Formula & Functional & Remark & Density [g/cm³] & Young's modulus [GPa] & Mean coordination of the cations & Mean bond length [Å] & Formation energy [eV/atom] \\
\hline
amorphous hafnium zirconium silicon oxynitride (Zr/(Hf+Zr+Si) = 0.23, Si/(Hf+Zr+Si) = 0.16, N/(N+O) = 0.39) & r2SCAN+rVV10 & a learned potential made the glass & 7.984 & 160 & 5.75 & 2.093 & -2.78 \\